Computed values

rhombohedral Ni3VSe3S (R3m, No. 160)
functional: r2SCAN
remark: metallic, and in good metals electrons carry most of the heat
K/μ: 1.98
longitudinal elastic wave velocity (vl): 3.82 km/s
transverse elastic wave velocity vt: 2.10 km/s
mean acoustic wave velocity: 2.34 km/s
Debye temperature (ΘD): 259 K
κL,min: 0.62 W/m·K

Sr4MnTiO8 (Cmmm)
functional: r2SCAN+U
conduction-band effective mass: 0.61 m_0

tetragonal ScTiIrGa (P4mm, No. 99)
functional: r2SCAN
intraband plasma frequency: 3.47 eV
RMS Fermi velocity: 3.30 ×10⁵ m/s
ρ0λ product: 14.6 ×10⁻¹⁶ Ω m²
ωp,min: 3.32 eV
largest principal plasma frequency: 3.54 eV
ρ × λ (best axis): 14.3 ×10⁻¹⁶ Ω m²

rhombohedral Rb5GaAs2 (R-3m, No. 166)
functional: r2SCAN+rVV10
bare Drude plasma energy: 2.17 eV
lowest plasmon energy: 1.48 eV
photon-energy span of the clear window above the plasmon: 0.93 eV
fraction of incident sunlight absorbed by an opaque specimen: 71 %
T_lum (film thickness 10 nm): 89 %
hyperbolic window width: 0.29 eV

cubic RaPo (Fm-3m, No. 225)
functional: r2SCAN shifted to the HSE06 gap + SOC
static index of refraction (electronic only): 2.56
optical dielectric constant: 6.56
RI at 589 nm: 2.93
direct absorption onset at α = 1 μm⁻¹: 1.56 eV
calculated absorption edge offset above Eg: 0.07 eV
direct absorption onset at α = 10 μm⁻¹: 2.12 eV

hexagonal Sr4Au9Al13 (P-6m2, No. 187)
functional: r2SCAN
wavelength of the reflectance dip: 410 nm
R at the reflectance dip: 45 %

LaTiO2N (Imma)
functional: r2SCAN + SOC
valence-band spin splitting Δv: 0.00 meV
linear-in-k valence-band spin-splitting parameter: 0.00 eV Å
SOC-induced conduction-band spin splitting: 0.00 meV
linear spin-splitting coefficient of the conduction band: 0.00 eV Å

monoclinic C13H20Cl2N2Ru (Cc, No. 9)
functional: r2SCAN + SOC
valence-band spin splitting Δv: 1 meV
SOC-induced conduction-band spin splitting: 0.00 meV